Q: What does r²SCAN give for Zn2GeF6 (P-31m)?
A: The average Bader volume of Zn is 8.6 Å³, the average Bader volume of Ge is 14.4 Å³ and the average Bader volume of F is 13.9 Å³.

Q: What does r2SCAN+rVV10 give for LiAgHg<sub>2</sub>Br<sub>6</sub> (R-3, #148)?
A: The ⟨q<sub>Bader</sub>⟩(Li) is 0.91 e, the ⟨q<sub>Bader</sub>⟩(Ag) is 0.54 e, the ⟨q<sub>Bader</sub>⟩(Hg) is 0.72 e and the ⟨q<sub>Bader</sub>⟩(Br) is -0.48 e.

Q: What does r2SCAN+rVV10 give for NaBaScBr<sub>6</sub> (P-31c, #163)?
A: The ab-plane hole mass is 12 m_e and the effective hole mass along the crystallographic c axis is 2.1 m_e.

Q: What does r²SCAN give for ordered YIn<sub>0.5</sub>Ga<sub>0.5</sub> (P4/mmm, #123)?
A: The imaginary part of the interband dielectric function at 3 eV is 14 and the imaginary part of the interband dielectric function at 5 eV is 7.6.

Task: estimate the r²SCAN result for Sc<sub>4</sub>Ni<sub>3</sub>Ru (P4/mmm, #123).
Answer: bulk elastic modulus 124 GPa

Q: What does r2SCAN+rVV10 give for La<sub>6</sub>Sb<sub>5</sub>S (C2/m, #12)?
A: The G is 35.0 GPa, the elastic modulus is 88.0 GPa, the ν is 0.26, the mass density is 6.14 g/cm³, the bulk modulus of elasticity is 60.5 GPa and the A<sub>U</sub> is 1.4.

Task: estimate the r²SCAN result for Hf<sub>2</sub>ZrPd<sub>4</sub>As<sub>4</sub> (Pm, #6).
Answer: electric field gradient V<sub>zz</sub> at Zr -3.08 ×10²¹ V/m², Zr quadrupolar asymmetry parameter η<sub>Q</sub> 0.26, magnitude of the Zr quadrupole coupling constant 13.1 MHz and max. NQR freq. (Zr) 3.88 MHz

Q: What does HSE give for Pd<sub>4</sub>SnTe<sub>5</sub> (C2/m, #12)?
A: The theoretical E<sub>gap</sub> is 0.00 eV.